Computed values

C2I4O2Pt2 in C2/c, +1.6% biaxial strain in the (010) plane, other dimensions held; rev-vdW-DF2 (remark: doubtful); electron effective mass: 2.68 electron masses
rhombohedral InKSe2 in R-3m, no. 166; DFT (r2SCAN); electron effective mass: 0.17 electron masses
monoclinic C7H4BrNS in P21, no. 4; HSE06+D3; electron effective mass: 2.51 electron masses
monoclinic YBi2S4I in C2/m, no. 12; HLE17; electron effective mass: 0.26 electron masses
trigonal Mo2W2SSe7 in P3m1, no. 156, (0001) biaxial strain, ε = +1%; rev-vdW-DF2; electron effective mass: 0.70 electron masses
orthorhombic ZnMgSeTe in Pmm2, no. 25; DFT (PBEsol); electron effective mass: 0.14 electron masses
triclinic C6H12Se2 in P-1, no. 2, at a pressure of 0.5 GPa; rVV10; electron effective mass: 2.42 electron masses
monoclinic GaCuBeSe3 in Cc, no. 9; DFT (PBEsol); electron effective mass: 0.12 electron masses